First-principles data

- PtTl$_2$ [I4/mcm, tetragonal]: PBE formation energy -0.06 eV/atom
- FeCo$_2$Ni$_4$Zn [Pmm2, orthorhombic]: PBEsol formation energy -0.05 eV/atom
- HfPdSi [Pnma, orthorhombic]: TPSS (remark: doubtful: it includes the strain energy of another functional's geometry) formation energy -0.99 eV/atom
- WNbSi$_2$ [Pmc2$_1$, orthorhombic]: r2SCAN formation energy -0.26 eV/atom
- CdCo$_3$O$_4$ [Pm-3m, cubic]: PBE (remark: not the ground state; doubtful: it includes the strain energy of another functional's geometry) formation energy -0.46 eV/atom
- Ba$_2$ZrPbO$_6$ [P4/mmm, tetragonal]: PBEsol formation energy -2.59 eV/atom
- ordered Sn$_{0.25}$Ge$_{0.75}$Te [C2/m, monoclinic]: r2SCAN formation energy -0.06 eV/atom
- YAl$_5$N$_6$ [P3m1, trigonal]: PBEsol formation energy -1.41 eV/atom
- GaY$_5$N$_6$ [Amm2, orthorhombic]: PET-MAD-S 1.6 (machine-learned potential) formation energy -1.57 eV/atom
- CuC$_2$N$_2$S$_2$ [P-1, triclinic]: PBE (remark: doubtful: it includes the strain energy of another functional's geometry) formation energy 0.26 eV/atom
- ordered Hf$_{0.75}$Zr$_{0.25}$O$_2$ [Pmm2, orthorhombic]: LDA formation energy -3.95 eV/atom
- Sn$_2$PbSi$_5$ [Cmm2, orthorhombic]: r2SCAN (remark: doubtful: it includes the strain energy of another functional's geometry) formation energy 0.23 eV/atom
- RuNiSi$_4$ [P4/mmm, tetragonal]: PET-OMat-S (machine-learned potential) formation energy -0.35 eV/atom
- HCoS2 [Cmcm]: LDA formation energy -0.50 eV/atom
- InTaSe4 [P-6m2]: LDA (remark: doubtful: it includes the strain energy of another functional's geometry) formation energy -0.41 eV/atom
- TiGeO$_4$ [Pnc2, orthorhombic]: PBEsol formation energy -2.40 eV/atom
- Nb2CuAl [Pmmm]: LDA (remark: doubtful: it includes the strain energy of another functional's geometry) formation energy -0.11 eV/atom
- TaMo$_3$S$_6$Se$_2$ [Imm2, orthorhombic]: AM05 (remark: doubtful: it includes the strain energy of another functional's geometry) formation energy -0.94 eV/atom
- TiPtS$_2$Se$_2$ [P2/m, monoclinic]: optB88-vdW formation energy -0.85 eV/atom
- ZrSi$_5$N$_8$ [Pm, monoclinic]: PET-OMat-S (machine-learned potential) formation energy -1.08 eV/atom
- Sr$_3$ZrOsO$_7$ [I4mm, tetragonal]: SevenNet-0 (machine-learned potential) formation energy -2.52 eV/atom
- KNa$_2$AuO$_2$ [I4mm, tetragonal]: r2SCAN formation energy -1.19 eV/atom
- SrAu$_2$O$_4$ [I4$_1$/a, tetragonal]: SevenNet-0 (machine-learned potential) formation energy -1.10 eV/atom
- Hf$_2$ZrGeO$_8$ [Pmm2, orthorhombic]: SevenNet-0 (machine-learned potential) formation energy -2.89 eV/atom